r2SCAN+rVV10 run on Mo3Au [Pm-3n] finished: V/N = 15.7 Å^3/atom
PET-OMat-S (machine-learned potential) run on ordered Mg0.4Cd0.6S0.6Se0.4 [R3m] finished: V/N = 26.4 Å^3/atom